Calculated properties

SCAN+rVV10 run on Ga4NP2As (space group Pm, #6), neutral phosphorus vacancy (site 1 of 2), 32-atom supercell finished: computed HOMO-LUMO energy gap ΔEHL = 0.000 eV
HISS run on Al13Ge2P10Sb5 (space group C2, #5), dopants far apart finished: computed HOMO-LUMO energy gap ΔEHL = 0.705 eV